First-principles data

Q: What does r2SCAN give for CaF4OV in Fdd2?
A: The maximum atom-resolved spin moment is 1.040 μB.

Task: estimate the PBE+D3(BJ) result for In4P3Sb in P-43m.
Answer: E_form -0.10 eV atom⁻¹

Q: What does PBEsol give for TlPbI3 in Cmcm?
A: The E_form is -0.80 eV atom⁻¹.

Q: What does MACE-MPA-0 (machine-learned potential) give for NbO4Zr in C2/m?
A: The average volume per atom is 13.9 Å^3/atom.

Q: What does r2SCAN+rVV10 give for PbZnSe2 in Cm?
A: The average volume per atom is 27.7 Å^3/atom.

Q: What does PBE+D3(BJ) give for LiSe2NbO7 in Cmcm (remark: doubtful)?
A: The me* is 1.28 m0.

Q: What does PET-OMAD-S (machine-learned potential) give for GaBP2 in P-4m2?
A: The E_form is -0.22 eV atom⁻¹.

Task: estimate the PBE result for Li2CaI4 in P-42m.
Answer: me* 0.41 m0

Q: What does PET-MAD-S 1.6 (machine-learned potential) give for CHf5N4 in C2/m (-1.5% uniaxial strain along [010])?
A: The average volume per atom is 11.7 Å^3/atom.

Q: What does PBEsol give for Ag3AuIn4 in P3m1 (+0.8% uniaxial strain along [0001])?
A: The computed band-gap energy is 0.00 eV.

Task: estimate the RPBE result for BaHf2O6Sr in P4/mmm (+1.6% biaxial strain in the (110) plane).
Answer: me* 0.51 m0

Task: estimate the PBE0@PBE result for a sheet of MoTe2.
Answer: VBM depth below vacuum 5.31 eV

Q: What does r2SCAN give for CsHg4As3 in P4/mmm (remark: doubtful)?
A: The lattice parameter c is 10.22 Å.

Task: estimate the PBEsol result for CRe2SiY in Cmcm (+0.75% uniaxial strain along [100]).
Answer: density of states N(E) averaged over approximately EF ± 0.2 eV 0.431 states/eV per atom, strain energy 0.332 meV per atom and uniaxial stress (tension positive) 1.387 GPa

Q: What does SevenNet-l3i5 (machine-learned potential) give for HfO9Sr3Ti2 in P4/mmm?
A: The average volume per atom is 13.0 Å^3/atom.

Task: estimate the PBE+U result for Co3FeO8Zn4 in Cm.
Answer: E_form -1.55 eV atom⁻¹

Q: What does LDA give for S3SeSn2 in P3m1 (at 1.5 GPa)?
A: The computed smallest valence-to-conduction band gap at the same k-point is 0.820 eV.

Q: What does LDA give for IrNiSi in F-43m?
A: The average volume per atom is 13.5 Å^3/atom.

Experiment gives Cu2O (Pn-3m) an electron mass of 0.99 m_e.
Task: estimate the WC result for cuprite cuprous oxide.
Answer: me* 0.86 m0

Task: estimate the PBE result for Ni3O6S in R3 (remark: not the ground state).
Answer: me* 3.49 m0

Task: estimate the PBE result for MgPb4SnTe6 in P-3m1.
Answer: direction-averaged hole mass mh (harmonic mean) 0.126 m0, Voigt–Reuss–Hill shear modulus 22.18 GPa, Hill-averaged Young's modulus 56.17 GPa, c11 66.15 GPa and c12 23.51 GPa

Q: What does PBEsol give for Fe2NiPt in R3m?
A: The computed band-gap energy is 0.00 eV.

Q: What does HSEsol give for HfO8Ti2W in Cmmm (-3% uniaxial strain along [100])?
A: The magnetic moment per atom is 0.17 μ_B/atom.

Q: What does PBE give for Ba2O6TiZr in Amm2?
A: The average volume per atom is 14.4 Å^3/atom.